Calculated properties

I41/amd TiO₂ (anatase) as a freestanding (112) slab 6 cation layers thick, 1 O replaced by 2 Cl apiece on each surface per 29 Å² cell
functional: HSE06 on r²SCAN+rVV10 geometries
remark: this method missed its lab check; the k-mesh can miss a band edge
mean bulk-based ionization potential (IP) of the top and bottom surfaces: 9.62 eV

isolated Mo adatom on Cu(100)
functional: transition-state theory on PBEsol with r²SCAN+rVV10's prefactor
remark: the same calculation in r2SCAN+rVV10 missed its lab check on barriers; the prefactor is assumed, and may be tenfold off
adatom-surface atom exchange rate per path at 25 °C: 0.41 s⁻¹
adatom-surface atom exchange rate per path at 100 °C: 150 s⁻¹
adatom-surface atom exchange rate per path at 250 °C: 130000 s⁻¹
adatom-surface atom exchange rate per path at 400 °C: 5.6e+06 s⁻¹

Sn at the coincidence interface of Cu(111) with Ti(0001), one solute atom per 0.66 nm², matched at 4:3 surface cells, rotated by 30°, Ti strained by -0.6% and -0.6%
functional: PBEsol
remark: the same calculation in r2SCAN missed its lab check; an idealized interface, with no sites tried inside the Ti; the conductor would break within itself first
effect of solute on work of separation, per solute atom, Rice-Wang (positive = cohesion-enhancing, negative = embrittling), Cu-side fracture surface carrying the solute: -1.16 eV

baddeleyite-type hafnium(IV) oxide, vacant oxygen site paired with indium replacing hafnium (Va_O–In_Hf), charge +2, spin 1/2, on the O site with 3 Hf at a mean 2.08 Å, about C1 symmetry, nucleus: Hf with 7 O at 2.04 to 2.27 Å, 2.27 Å from the atom with the most spin
functional: DD-PBE0 on HSE06 geometries
remark: the isotropic part lacks core polarization
isotropic component of the ¹⁷⁷Hf hyperfine tensor: -16.9 MHz
¹⁷⁷Hf anisotropic hyperfine parameter b (A∥ = a + 2b): -0.71 MHz

SiO₂ on (001) silicon (model 2), O atom (bonded to 2 Si at 1.62 to 1.63 Å with an angle of 149°; 3.3 Å from the defect's centre; 0.6 Å into the amorphous SiO2 from the interface) at a Si dangling bond (backed by three Si, a centre of the Pb family) (charge 0; spin moment 1 μB; 1.1 Å into the Si from the interface) in a stack
functional: r²SCAN ΔSCF on HSE06 geometries
remark: atoms' shifts narrowly missed their lab check; one small model of the interface; the mean of any spin-split line
O 1s chemical shift relative to the same atom in the absence of the defect: -0.01 eV

aqueous half-reaction [MoF(OH)3(H2O)2] + H⁺ + e⁻ ⇌ [MoF(OH)2(H2O)3]
functional: ωB97M-V/SMD//B3LYP-D4 with no outer waters
remark: this method missed its lab check; the method's mean absolute error on like measurements is 0.49 V
standard electrode potential vs SHE: -0.26 V

amorphous Al2O3 with 7.2 OH per nm², reaction [C2H5S]* + Mo(CO)6 → [C2H5S]Mo(CO)5* + CO at a full inhibitor layer of ethanethiol (bound by EtSH + OH* → C2H5S* + H2O; 4.5 per nm²), 1.11 nm² cell, gas at 10 Pa
functional: transition-state theory on optB88-vdW//r²SCAN+rVV10
remark: not checked against measurements; one patch of a glass that a learned potential made; the slab has a lower form; with estimated vibrations
kB T² d ln k/dT for the reaction from the adsorbed state at 250 °C: 1.16 eV
log10 of the rate constant from the adsorbed state in s⁻¹ at 250 °C: 1.6
log10 of the rate constant of the reverse reaction in s⁻¹ at 250 °C: 8.9
log10 of the reactive sticking probability at 250 °C: -10.1

underdense amorphous InGaZnO₄ of density 5.53 g/cm³, O atom (neighbours Ga at 1.83 Å (which has 4 O), Zn at 1.96 Å (4 O), In at 2.06 Å (5 O)), defect-free quenched configuration #4, spectral broadening 1 eV, measured ZnO peak used as the energy calibration standard
functional: r²SCAN with a full core hole
remark: not checked against measurements; a learned potential made the glass
O K-edge XAS peak cross-section (1st of 2 peaks): 0.99 Mb
σ_abs at O K-edge peak 2 of 2: 0.57 Mb